We ran AM05 on B3N2P [Imm2] (+2.4% biaxial strain in the (100) plane) and found that its elastic strain energy is 19.11 meV/atom and its average of the two in-plane principal stresses (tension taken as positive) is 16.32 GPa.
We ran PET-OMat-S (machine-learned potential) on In3Ga5Sb8 [I-4m2] and found that its mean atomic volume is 32.4 Å^3/atom.
When Ca2IP [R3m, #160] is calculated with GGA-PBEsol, the calculated electronic band gap is 1.59 eV.
We ran HSE on AlGa2P2Sb [Cm, #8] and found that its calculated direct band gap is 1.506 eV.
When CdHg2Se5Zn2 [R3m, #160] is calculated with MS-PBEl, the ΔHf is -0.42 eV per atom.
When CaMgSe2 [P4/mmm, #123] is calculated with PET-MAD-S 1.6 (machine-learned potential), the mean atomic volume is 23.6 Å^3/atom.
We ran HISS on Gd3ScO [Pm-3m] (-1.2% biaxial strain in the (001) plane) (remark: not the ground state) and found that its electronic density of states near the Fermi level (within about 0.2 eV) is 0.384 states/eV per atom, its degree of spin polarisation around EF is 34.62 %, its highest spin magnetic moment among all atomic sites is 7.286 μB, its elastic strain energy is 2.399 meV/atom and its average of the two in-plane principal stresses (tension taken as positive) is -1.325 GPa.
When ScSnIO6 [P312] is calculated with GGA-PBEsol (remark: doubtful: two programs disagree under PBEsol), the ε(0) is 33.4.
We ran GGA-PBEsol on CuRbTe [P-6m2, #187] and found that its elastic-constant Debye temperature TD is 207.4 K.
When Bi3GaP4 [Pm, #6] is calculated with HSE (remark: doubtful: it includes the strain energy of another functional's geometry), the ΔHf is 0.15 eV per atom.
When Al2GaN4Sc [Cm, #8] is calculated with vdW-DF-C09, the CBM effective mass is 0.28 mₑ.
We ran r²SCAN on ordered Sc0.5Al0.5N [P3m1, #156] (-0.8% (0001) biaxial strain) and found that its lattice parameter along the a axis is 3.279 angstrom, its cell parameter along the c axis is 10.56 angstrom, its volumetric mass density is 3.377 g/cm3, its average nearest-neighbour interatomic distance is 1.950 angstrom, its min. Sc–1NN distance is 2.022 angstrom and its distance from scandium to the furthest atom in its first coordination sphere is 2.157 angstrom.
When F6IrPb [R-3, #148] is calculated with GGA-PBEsol, the electronic density of states near the Fermi level (within about 0.2 eV) is 0.871 states/eV per atom, the degree of spin polarisation around EF is -94.09 %, the arithmetic mean of the Voigt and Reuss shear moduli is 8.22 GPa, the Hill-averaged Young's modulus is 20.12 GPa, the single-crystal elastic constant C11 is 19.11 GPa and the single-crystal elastic constant C12 is 2.13 GPa.
When C2TaZr [R3m, #160] is calculated with r²SCAN, the electronic density of states near the Fermi level (within about 0.2 eV) is 0.455 states/eV per atom, the average electron speed at the Fermi level is 3.805 10⁵ m/s, the free-carrier plasma energy averaged over all directions is 4.093 eV, the ħω_p,ab is 4.478 eV, the free-carrier plasma energy in the c direction is 3.188 eV and the mean ρ0 × λ over crystal directions is 12.32 10⁻¹⁶ Ω m².
When PdSn [P6_3/mmc, #194] (in the AuSn lattice) is calculated with SG4, the minimum optical phonon frequency ω_min at the Γ point (imaginary modes negative) is 71.95 cm⁻¹.
When C6NbSi5 [P3m1, #156] is calculated with r²SCAN, the calculated electronic band gap is 0.00 eV.
When Mg2Zr2Zn [I4/mmm] is calculated with GGA-PBEsol, the bulk modulus K is 71 GPa.
When GaN4Sc2Y [Cmmm, #65] (-0.8% (001) biaxial strain) is calculated with r²SCAN, the distance from gallium to the furthest atom in its first coordination sphere is 2.278 angstrom and the out-of-plane strain normal to (001) is 0.460 %.
When Rb2HfCl2I4 [C2/m] (+0.5% uniaxial strain along [100]) is calculated with mBEEF, the calculated electronic band gap is 2.78 eV.
We ran rVV10 on BrCl2OV [C2/m, #12] and found that its ΔHf is -1.54 eV per atom.
We ran MS2 on Cd2Cl6Mn [P-31m, #162] and found that its magnetization M is 0.56 μ_B/atom.
When B2GeP2Si3 [C2, #5] is calculated with RPA@r²SCAN, the mixing enthalpy with respect to I-42d BSi2P and I-42d BGe2P is 0.365 meV/atom.
When MgLa2Y [I-4m2] is calculated with HSE, the minimum optical phonon frequency ω_min at the Γ point (imaginary modes negative) is 31.79 cm⁻¹.
We ran r²SCAN on B2CLuNi2 [I4/mmm, #139] (under uniaxial strain of +0.5% in the [001] direction) and found that its mean ε_trans is -0.133 %.